Calculated properties

Compound, Case, Method, Remark, Result
Si(100)-(2×1)-H phase with all dimers doubly occupied as H–Si–Si–H, "band of the antisymmetric C-H stretch of CH3 bonded to N (the lower in wavenumber of 2 such; 5 modes per cell) at the reacting site after the step Si-H* + Hf(NEtMe)4 → Si-Hf(NEtMe)3* + HNEtMe, lateral cell size 1.2 nm²", DFT (PBEsol), "not checked against measurements; the product may have lower forms; rough, from few k-points", in-plane IR intensity per cell (x + y) 180 km/mol
amorphous SiO2 slab bearing 4.1 OH per square nanometer of surface, "band of the Si-H stretch of SiH2 bonded to I and O (2 modes per cell) at the reacting site after the step O-H* + SiH2I2 → O-SiH2I* + HI, lateral cell size 1.5 nm²", rev-vdW-DF2, "not checked against measurements; one small patch, and a learned potential made the glass; the product may have lower forms", IR intensity per cell with the field normal to the surface 39 km/mol